DFT results

At the DFT-PBEsol level, defect chalcopyrite Ga$_{2}$CdS$_{4}$ (space group I$\bar{4}$, tetragonal) (-3% uniaxial strain along [100]) shows an energy relative to the unstrained cell of 2.415 meV/atom and a uniaxial stress, positive in tension of -1.060 GPa.
According to DFT-PBE, RhVAs (space group Pnma, orthorhombic) has a formation energy of -0.5 eV/atom.
At the rev-vdW-DF2 level, Sc$_{2}$Ge$_{2}$S$_{5}$ (space group P$\bar{3}$m1, trigonal) shows a volume of 21 Å³/atom.
At the PET-OMAD-S (machine-learned potential) level, Li2IrZn (space group F-43m) shows a volume of 13 Å³/atom.
At the DFT-PBE level, Ti3Se2O4 (space group C2) (+3% biaxial strain in the (001) plane, other dimensions held) shows an energy relative to the unstrained cell of 10.46 meV/atom and a mean in-plane stress, positive in tension of 2.319 GPa.
At the GFN1-xTB (tight binding) level, NbMo3S6Se2 (space group Pm) shows a volume of 18 Å³/atom.
At the PET-OMat-S (machine-learned potential) level, Co2HfPt2 (space group I4/mmm) shows a formation energy of -0.4 eV/atom.
At the DFT-PBEsol level, SrGeCO (space group P3m1) shows a formation energy of -0.8 eV/atom.